Compound, Case, Method, Remark, Result
reaction Ru(cyclo[CH2CHCHCHCHCH])(CO)3* → Ru(CO)3* + cyclo[CH2CHCHCHCHCH]* on Ru/Si-terminated CsCl-type RuSi(110), -, RPBE//rev-vdW-DF2, this method puts whole depositions too far uphill, ΔE of reaction with adsorbates at infinite separation -0.93 eV
decomposition of surface-bound RuO3(OH) to surface-bound RuO4 and hydrogen adatom on Ru(10-15), -, RPBE//rev-vdW-DF2, this method puts whole depositions too far uphill, ΔE of reaction with adsorbates at infinite separation -0.10 eV
SiCl(ads) → Cl(ads) + Si(ads) on CoSi(100) (Co/Si termination), -, RPBE//rev-vdW-DF2, not checked against measurements, ΔE of reaction with adsorbates at infinite separation -0.03 eV
Si(100)-(2×1) surface with every surface dimer terminated by one H per atom, "etch step (*Si)2(*SiH)SiH + Br2(g) → (*Si)2(*SiH)SiBr + HBr(g) (Br2 replacing H), A = 1.18 nm² per surface cell", RPBE//r2SCAN+rVV10, not checked against measurements; other bonds change too, reaction energy from the separated reactants to the separated products -1.65 eV; E(adsorbed products) − E(separated reactants) -1.61 eV; product desorption energy -0.04 eV